DFT results

Q: What does CHGNet 0.3.0 (machine-learned potential) give for Ti₃NbRu₃Co [P4mm]?
A: The elastic constant C44 is 4.21 GPa, the Hill-averaged Poisson ratio is 0.470, the aggregate compressional wave velocity V_P is 4.839 km/s, the transverse acoustic velocity v_T in polycrystalline form is 1.145 km/s and the Debye characteristic temperature from elastic data is 158.9 K.

Q: What does DFT (PBEsol) give for HfZr₂Ag [P4/mmm] ((110) plane strained biaxially by +2%)?
A: The average DOS within approximately ±0.2 eV of the Fermi level is 0.796 states/eV per atom, the Fermi velocity averaged over the Fermi surface is 2.695 10⁵ m/s, the strain-induced change in total energy is 5.915 meV/atom and the avg. in-plane stress (+ = tension) is 2.463 GPa.

Q: What does PET-OMAD-S+D3(BJ) (machine-learned potential) give for Cu₂InAlS₂Se₂ [P1]?
A: The shear modulus (VRH average) is 24.37 GPa, the Hill-averaged Young's modulus is 66.22 GPa, the Hill-averaged Poisson ratio is 0.359, the aggregate compressional wave velocity V_P is 4.690 km/s, the transverse acoustic velocity v_T in polycrystalline form is 2.202 km/s and the Debye characteristic temperature from elastic data is 270.6 K.

Q: What does mBEEF give for In4AlP4Sb [R3m] (+0.5% uniaxial strain along [0001])?
A: The volume is 26.4 Å³/atom.

Q: What does DFT (r2SCAN) give for Al2AgCu4 [R3m]?
A: The D_calc is 7.339 g cm⁻³, the ⟨d_NN⟩ is 2.568 Å, the lattice constant a is 2.726 Å, the c-axis lattice parameter is 43.86 Å and the average of the 12 shortest interatomic distances from the Al site is 2.678 Å.

Q: What does LAK give for BaCaMg4Sb4 [Cmmm] (remark: doubtful: it includes the strain energy of another functional's geometry)?
A: The ΔH_f is -0.62 eV atom⁻¹.

Task: estimate the DFT (r2SCAN) result for GeSi₃C₃ [R3m].
Answer: average DOS within approximately ±0.4 eV of the Fermi level 0.162 states/eV per atom

Task: estimate the DFT (PBEsol) result for UCu2Sn2 [P4/nmm].
Answer: average DOS within approximately ±0.2 eV of the Fermi level 1.897 states/eV per atom, near-E_F spin polarization 78.73 % and maximum site-projected spin moment 2.379 μB

Task: estimate the GW (G₀W₀@r2SCAN) result for MgBe₂Zn₃Te₆ [P3m1].
Answer: computed energy band gap 2.80 eV

Q: What does HLE17 give for CsRbO2 [C2/c] (on the lattice of CsKO2) (remark: doubtful)?
A: The electron effective mass is 1.24 mₑ.

Task: estimate the MGGAC result for dipotassium pentaselenide (K₂Se₅) [C2/m].
Answer: electron effective mass 0.65 mₑ

Q: What does DFT (PBEsol) give for In5P2BiSb2 [R3m]?
A: The ΔH_f is -0.04 eV atom⁻¹.

Q: What does hybrid DFT (HSE06) give for V6Cr2Mo3In [Immm] (at 12 GPa)?
A: The average DOS within approximately ±0.4 eV of the Fermi level is 0.529 states/eV per atom.

Task: estimate the DFT (PBEsol) result for TiAg [Imma].
Answer: magnetization M 0.19 μB/atom

Q: What does hybrid DFT (HSE06) give for RbMgCrCl6 [P312]?
A: The D_calc is 2.408 g cm⁻³, the ⟨d_NN⟩ is 2.481 Å, the lattice constant a is 6.337 Å, the c-axis lattice parameter is 7.425 Å and the average of the 2 shortest interatomic distances from the Cl site is 2.429 Å.

Task: estimate the DFT (PBEsol) result for BaPdRhGe₂ [C2].
Answer: ΔH_f -0.70 eV atom⁻¹

Q: What does TPSS give for W₄NbMo₅ [P4/mmm] (at the lattice parameters of Ta₄NbMo₅) (remark: doubtful)?
A: The average DOS within approximately ±0.2 eV of the Fermi level is 0.603 states/eV per atom.

Task: estimate the DFT (r2SCAN) result for GaB₅P₆ [P3m1].
Answer: average DOS within approximately ±0.4 eV of the Fermi level 0.075 states/eV per atom

Q: What does DFT (PBEsol) give for Tl₂WF₆ [P3̄m1]?
A: The bulk modulus B_0 is 28 GPa.

Q: What does DFT (PBEsol) give for Mn₄PdPt [Amm2] (remark: doubtful)?
A: The average DOS within approximately ±0.2 eV of the Fermi level is 1.055 states/eV per atom, the near-E_F spin polarization is 13.46 % and the maximum site-projected spin moment is 2.435 μB.

Task: estimate the DFT (PBEsol) result for M-fergusonite lutetium orthoniobate.
Answer: shortest Lu nearest-neighbour distance 2.260 Å and longest Lu bond length in the first coordination shell 2.364 Å

Q: What does DFT (r2SCAN) give for Sn [Cmcm] (-3% biaxial strain in the (001) plane)?
A: The average DOS within approximately ±0.4 eV of the Fermi level is 0.060 states/eV per atom, the strain-induced change in total energy is 19.68 meV/atom and the avg. in-plane stress (+ = tension) is -2.820 GPa.

Q: What does hybrid DFT (HSE06) give for ordered Zn₀.₅Mg₀.₅Se [Pmc2₁]?
A: The computed energy band gap is 2.95 eV.

Task: estimate the PET-OMat-S (machine-learned potential) result for MnFeHfGe₂ [I4̄m2] (remark: without LO-TO splitting).
Answer: highest optical phonon frequency at Γ 296 cm^-1